1. orthorhombic ordered GaAs0.25Sb0.75 [Cmmm]: GGA-PBEsol (remark: doubtful: it relaxed to a cell whose proportions differ from the given one's by over 8%) density of states within about 0.2 eV of the Fermi energy 0.478 states/eV per atom
2. cubic Laves phase LuAl2 [Fd-3m]: GGA-PBE density of states within about 0.2 eV of the Fermi energy 0.590 states/eV per atom
3. CsCl-type ZrCu: GGA-PBEsol density of states within about 0.2 eV of the Fermi energy 1.365 states/eV per atom, mean Fermi velocity ⟨v_F⟩ 2.975 10⁵ m/s
4. In4AlN2Sb3 [R3m]: r²SCAN (remark: doubtful) density of states within about 0.2 eV of the Fermi energy 0.161 states/eV per atom